Simulation summary

At the r2SCAN+rVV10 level, the reaction ZrH* + F* + H2(g) → ZrH2* + HF(g) at a top Zr atom (originally bonded to 6 F; already out on the surface, 6.4 Å from its lattice site) on F-terminated m-ZrO2(-111) (18.0 F nm⁻²) (in a rebuilt form of the surface, 1.33 nm² cell) (remark: not checked against measurements; includes a rearrangement of the surface; the surface has many rebuilt forms, and lower ones may exist; the surface is metastable, as it has a lower form) shows a reaction energy of the ligand's uptake of 1.93 eV.